Calculated properties

- Nb6Ti2Zr (Fmmm, #69): rev-vdW-DF2 (remark: doubtful: it includes the strain energy of another functional's geometry) energy of mixing from TiNb2 and ZrNb2 in the I4/mmm structure 14.84 meV/atom